We ran DFT-r2SCAN on triclinic Si5As6O25 (P1, #1) and found that its shear modulus is 54 GPa and its Young's modulus is 130 GPa. When tetragonal CuMnS2 (I-42d, #122) is calculated with DFT-r2SCAN, the shear modulus is 17 GPa and the Young's modulus is 48 GPa. We ran DFT-r2SCAN on monoclinic K2InCr2HfSe8 (C2/m, #12) and found that its shear modulus is 18 GPa and its Young's modulus is 47 GPa. We ran r²SCAN+U+rVV10 on rhombohedral CaNi4O8 (R-3m, #166) and found that its shear modulus is 60 GPa and its Young's modulus is 153 GPa. When tetragonal Ir8Zn4GaSi3 (P4/mmm, #123) is calculated with DFT-r2SCAN, the shear modulus is 84 GPa and the Young's modulus is 226 GPa. We ran DFT-r2SCAN on orthorhombic Cr2Zr2GeO12 (Pbcn, #60) and found that its shear modulus is 25 GPa and its Young's modulus is 62 GPa. We ran DFT-r2SCAN on tetragonal LiPtRhO4 (P4122, #91) and found that its shear modulus is 55 GPa and its Young's modulus is 144 GPa. We ran DFT-r2SCAN on orthorhombic Ti2Si (Fddd, #70) and found that its shear modulus is 107 GPa and its Young's modulus is 257 GPa.